## SiH₂I₂(a) → SiH₂I(a) + I(a) on Si-terminated t-MoSi₂(112) predosed to a coverage of 12.1 O atoms/nm², surface cell area 1.24 nm²
rev-vdW-DF2 results
remark: this method missed its lab check on clean surfaces' barriers; the layer has a lower arrangement that the search missed; the barrier may be too high, as the path starts above the reactants' lowest state; the surface itself rearranges; the layer rearranges into a higher form than its reference, and a lower one may exist; may include a further rebuilding of the surface
energy of the transition state relative to the gas-phase reactant: 2.82 eV

## reaction Ta((CH3)3CN)(N(CH3)2)3* → Ta(N(CH3)2)3* + (CH3)3CN* on Si-terminated TaSi2(10-12)
RPBE//rev-vdW-DF2 results
energy of the transition state relative to the gas-phase reactant: 1.89 eV

## Si₂H₆* → 2 SiH₃* on O-precovered Mo(110) (10.7 O/nm²), surface cell area 1.12 nm²
r2SCAN+rVV10//rev-vdW-DF2 results
remark: the same calculation in rev-vdW-DF2 missed its lab check on clean surfaces' barriers; the layer has a lower arrangement that the search missed; the layer rearranges into a higher form than its reference, and a lower one may exist
energy of the transition state relative to the gas-phase reactant: -0.68 eV

## reaction Ir(MeCp)(chd)* → Ir(cyclo[CH2CHCHCHCHCH])(MeCp)* + H* on Ir(111) precovered with 7.4 O per nm², 1.61 nm² cell, chd: 1,3-cyclohexadiene
r2SCAN+rVV10//rev-vdW-DF2 results
remark: the same calculation in rev-vdW-DF2 missed its lab check on clean surfaces' barriers; any barrier to entering the layer is left out
energy of the transition state relative to the gas-phase reactant: -1.06 eV

## the reaction Ru(acac)3* → Ru(CH3C(O)CHC(CH2)O)(acac)2* + H* on Ru(0001), acac: acetylacetonate
optB88-vdW//rev-vdW-DF2 results
remark: the same calculation in rev-vdW-DF2 missed its lab check
energy of the transition state relative to the gas-phase reactant: -2.89 eV

## breakup of surface-bound SiHI₃ into surface-bound SiI₃ and H fragments on (021)-oriented, Si-terminated C49 TiSi₂ (crystal axes chosen so that a < c < b)
RPBE//rev-vdW-DF2 results
energy of the transition state relative to the gas-phase reactant: 0.56 eV

## the reaction SiI3N(C(CH3)(NCH3))(CH3)* → SiI2N(C(CH3)(NCH3))(CH3)* + I* on Si-terminated IrSi(011) (axes b < a < c)
optB88-vdW//rev-vdW-DF2 results
remark: the same calculation in rev-vdW-DF2 missed its lab check
energy of the transition state relative to the gas-phase reactant: -1.57 eV

## the reaction HCOOH* → CHOH* + O* on Rh(211) precovered with 1.7 hfac per nm², 1.78 nm² cell, hfac: hexafluoroacetylacetonate
optB88-vdW//rev-vdW-DF2 results
remark: the same calculation in rev-vdW-DF2 missed its lab check on clean surfaces' barriers; the search may have missed a lower arrangement of the layer; any barrier to entering the layer is left out
energy of the transition state relative to the gas-phase reactant: -0.07 eV